First-principles data

r2SCAN+rVV10 gives an unsupported 10-cation-layer HfO2 (100) slab cleaved from the tetragonal P42/nmc phase (indexed with a = 3.6 Å, b = 3.6 Å, c = 5.2 Å, no adsorbates) (remark: the same calculation in HSE06 missed its lab check; it may have no barrier to the lower form; only metastable; the k-mesh can miss a band edge) an ionisation energy (from the bulk band edge, mean of both faces) of 7.20 eV.